## Co6Fe3Al2In [Immm], -0.75% uniaxial strain along [100]
PBEsol+DMFT results
largest lasting magnetic moment of any d shell in the paramagnetic regime: 2.558 Bohr magnetons
largest instantaneous d-shell magnetic moment: 2.767 Bohr magnetons

## tetragonal BaLaMn2S5 [P4/mmm, #123], +0.75% biaxial strain in the (001) plane
PBEsol+DMFT results
largest lasting magnetic moment of any d shell in the paramagnetic regime: 3.889 Bohr magnetons
largest instantaneous d-shell magnetic moment: 4.011 Bohr magnetons

## trigonal Ba3NbFe2S9 [P-3m1, #164], at 2 GPa
PBEsol+DMFT results
largest lasting magnetic moment of any d shell in the paramagnetic regime: 2.757 Bohr magnetons
largest instantaneous d-shell magnetic moment: 2.971 Bohr magnetons

## monoclinic Fe3Au5CoNi [Pm, #6]
PBEsol+DMFT results
largest lasting magnetic moment of any d shell in the paramagnetic regime: 2.670 Bohr magnetons
largest instantaneous d-shell magnetic moment: 2.809 Bohr magnetons

## orthorhombic Ba2IrNiCd4 [Amm2, #38]
PBEsol+DMFT results
largest lasting magnetic moment of any d shell in the paramagnetic regime: 0.060 Bohr magnetons
largest instantaneous d-shell magnetic moment: 0.842 Bohr magnetons
effective mass enhancement: 1.060

## tetragonal Rh3Co5 [I-4m2, #119]
PBEsol+DMFT results
largest lasting magnetic moment of any d shell in the paramagnetic regime: 0.749 Bohr magnetons
largest instantaneous d-shell magnetic moment: 1.656 Bohr magnetons
effective mass enhancement: 1.976

## orthorhombic NiGaF5 [Immm, #71]
PBEsol+DMFT results
largest lasting magnetic moment of any d shell in the paramagnetic regime: 1.945 Bohr magnetons
largest instantaneous d-shell magnetic moment: 1.959 Bohr magnetons

## trigonal W2MoSe2Te4 [P3m1, #156]
PBEsol+DMFT results
largest lasting magnetic moment of any d shell in the paramagnetic regime: 0.058 Bohr magnetons
largest instantaneous d-shell magnetic moment: 1.793 Bohr magnetons

## tetragonal TiTa7 [P4/mmm, #123]
PBEsol+DMFT results
largest lasting magnetic moment of any d shell in the paramagnetic regime: 0.290 Bohr magnetons
largest instantaneous d-shell magnetic moment: 1.630 Bohr magnetons
effective mass enhancement: 1.053

## LaVO3 [Imma]
PBEsol+DMFT results
largest lasting magnetic moment of any d shell in the paramagnetic regime: 1.905 Bohr magnetons
largest instantaneous d-shell magnetic moment: 2.131 Bohr magnetons

## trigonal Co3Pd2Pt3 [P3m1, #156]
PBEsol+DMFT results
largest lasting magnetic moment of any d shell in the paramagnetic regime: 1.622 Bohr magnetons
largest instantaneous d-shell magnetic moment: 1.907 Bohr magnetons
effective mass enhancement: 3.439

## trigonal CoNi3Cu2 [P-3m1, #164]
PBEsol+DMFT results
largest lasting magnetic moment of any d shell in the paramagnetic regime: 1.367 Bohr magnetons
largest instantaneous d-shell magnetic moment: 1.760 Bohr magnetons
effective mass enhancement: 3.310